Simulation summary

We ran r2SCAN on an O atom (bonded to 1 In, 1 Ga and 1 Zn; 3.26 Å from the defect) at an O vacancy (charge 0; the missing O was bonded to 1 In, 1 Ga and 2 Zn; nearest metals Ga at 1.5 Å, In at 1.9 Å, Zn at 2.4 Å, Zn at 2.5 Å and Zn at 3.6 Å) in low-density amorphous InGaZnO4 (5.24 g/cm³) (remark: not checked against measurements; a learned potential made the glass; with the core hole its sign may differ) and found that its initial-state O 1s binding-energy shift (relative to its element's mean in the defect-free film) is -0.17 eV and its initial-state O 1s binding-energy shift (relative to the same atom without the defect) is 0.00 eV.
We ran PBEsol on a single Si self-diffusion hop by the vacancy mechanism in Hf2Si (I4/mcm, #140) (migration path of 2.59 Å, initial-to-final site vector (0, 0, -0.5) in crystal coordinates) (remark: not checked against measurements) and found that its energy barrier is 1.64 eV.
We ran transition-state theory on optB88-vdW//r²SCAN+rVV10 on dicarbonyl(cyclopentadienyl)(ethyl)ruthenium adsorbed on a full inhibitor layer of acetylacetone (enol) (bound by Hacac + NH2* → C5H7O2* + NH3; 3.4 per nm²), less one molecule per cell, on a-Si3N4 with 4.3 NH2/nm² and 4.3 NH/nm² (10 Pa gas pressure, 1.16 nm² cell) (remark: not checked against measurements; one patch of a glass that a learned potential made; the slab has a lower form; with estimated vibrations) and found that its log10 of the equilibrium fractional coverage by the intact molecule, ignoring reactions (250 °C) is -3.9.
When gaseous Hf(NMe2)(OEt) (name: (dimethylamido)(ethoxo)hafnium) is calculated with binary-encounter-Bethe (BEB) theory on Hartree-Fock orbitals with an ωB97M-V threshold (remark: not checked against measurements; Hartree-Fock's electronic state may differ from DFT's), the peak total electron-impact ionization cross section is 19.8 Å² and the electron energy at the peak of the ionization cross section is 71 eV.
When one NH3 molecule in a-BN with sp² hybridization (bottleneck geometry for a single cell: centre to nearest atom of the empty glass 2.24 Å, ring composition 8 B and 8 N, shortest guest–glass separation H···N 2.07 Å) is calculated with rev-vdW-DF2 on r²SCAN+rVV10 geometries (remark: not checked against measurements; the glass is a bond-switching model; for the intact gas, which may also react with the glass; a lower path may be missing), the barrier to permeation (highest point of the easiest path through the glass, relative to the free gas) is 1.44 eV and the barrier to diffusion (highest point of the easiest path through the glass, relative to the lowest site) is 3.07 eV.
When the surface step Al(Me-amd)(CH3)2(ads) → Al(Me-amd)(CH3)(ads) + CH3(ads) on the Al/Rh termination of RhAl(110) (Me-amd: N,N'-dimethylacetamidinate) is calculated with rev-vdW-DF2, the Al-C distance in the transition state (breaking bond) is 2.77 Å, the magnitude of the transition state's imaginary frequency (rigid slab) is 55 cm-1, the net Bader charge on the adsorbate in the transition state is -0.06 e and the zero-point correction to the forward barrier is -0.03 eV.
We ran PBEsol ΔSCF on r²SCAN+rVV10 geometries on a C atom (bonded to 3 H and C) of intact adsorbed BuOH on adsorbate-free Mo (110) facet (surface coverage 0.89 nm⁻²) (remark: its lab check passed, but had no case like this; the hole is probably overscreened in this small cell) and found that its core-level C 1s binding energy (from the Fermi level, calibrated to one measured line) is 284.77 eV.
We ran r2SCAN on the vacancy–H complex (Vac(Si)–H(i)) in zincblende Si0.5Ge0.5 (an ordered alloy, charge -1, C3v symmetry, local vibrational mode: the 2nd highest of 2, a bend or wag of H across its bond to Ge, 2-fold degenerate) (remark: the ground state's spin is unsure; another spin is lower in r2SCAN) and found that its share of the mode's kinetic energy (on the defect's H) is 0.89 and its share of the mode's kinetic energy (on a nearby Si) is 0.03.
We ran r2SCAN on an O atom (bonded to 3 In; to 3 In and 1 Ga without the defect; 3.00 Å from the defect) at an O vacancy (charge +2; the missing O was bonded to 2 In and 1 Ga; nearest metals Ga at 2.5 Å, In at 2.5 Å, In at 2.6 Å, Ga at 2.7 Å and In at 3.4 Å) in amorphous In-Ga mixed oxide with a molar In-to-Ga ratio of 1:1 (remark: such values missed their lab check; a learned potential made the glass) and found that its quadrupole coupling C_Q of ¹⁷O is -3.02 MHz and its field-gradient asymmetry η is 0.62.
When Br incorporated on the O sublattice (Br(O)) in quartz (O2Si) (P3221, #154) (total spin moment of 1 μB in the 0 charge state and 0 μB in the -1 charge state) is calculated with DD-r²SCAN, the transition level above valence band (0/-1) is 7.71 eV and the transition level below conduction band (0/-1) is 2.87 eV.
When an In atom (bonded to 6 O at 2.14 to 2.62 Å) in amorphous In-Zn mixed oxide with a molar In-to-Zn ratio of 1:3 (defect-free quenched configuration #2) is calculated with LAK on r²SCAN geometries (remark: such values missed their lab check, which had only other elements; a learned potential made the glass), the quadrupole coupling C_Q of ¹¹⁵In is 221 MHz.
We ran PBEsol on diffusion of the Sc vacancy along the Σ3 (112)[1-10] symmetric tilt grain boundary in L12 Al3Sc (remark: not checked against measurements) and found that its migration barrier (along [1-10]) is 1.44 eV, its migration barrier (along [11-1]) is 2.64 eV, its migration barrier in the easiest direction minus the bulk's is -2.08 eV and its migration barrier in the easiest direction minus the bulk's, plus the segregation energy is -2.47 eV.